Simulation summary

HSE06@PBE gives neutral interstitial N in orthorhombic Al2BGaN4 [#39] (32-atom cell) a calculated largest eigenvalue gap in the neighborhood of the Fermi level of 2.584 eV, a calculated HOMO-LUMO energy gap ΔEHL of 2.584 eV, a net magnetic moment of the simulation cell (spin only) of 1 μ_B and a largest single-site spin moment (m_max) of 0.252 μ_B. r²SCAN predicts that a neutral Sb-on-As antisite defect in tetragonal ordered GaSb0.5As0.5 [#115] (32-atom cell, from the pure elements) has a ΔEf of 0.44 eV.